Simulation summary

TASK run on N_O near the a-HfO2/a-InGaZn4O7 interface, 0.8 Å from interface 2 in a-InGaZn4O7, coordinated by 1 Hf, 1 In and 2 Zn (remark: one site in one model; the glass itself may hold the carrier; includes a wider rearrangement of the stack; not converged with the cell's size; the same calculation in HSE06 missed its lab check) finished: +5/+4 trap level above the valence band edge of amorphous InGaZn4O7 = 0.47 eV